DFT results

Formula & Symmetry & Case & Functional & Average distance from each atom to its closest neighbor [angstrom] & Slab thickness between the outermost nuclei [angstrom] & Shortest interatomic distance [angstrom] \\
\hline
InIr2Ca2 & P4/mbm, no. 127 & (100) facet, 6.9 Å slab & r²SCAN & 2.672 & 6.082 & 2.393 \\
Co2Pd3Ni & P3m1 & (11-20) surface, 5.3 Å film & r²SCAN & 2.448 & 4.194 & 2.327 \\